DFT results

- Mg$_3$Cu$_2$Ag$_3$ in C222, no. 21: r2SCAN (remark: doubtful: it includes the strain energy of another functional's geometry) E$_{mix}$ (ref. Mg$_3$Cu$_5$ and Mg$_3$Ag$_5$, both C222) 27.45 meV/atom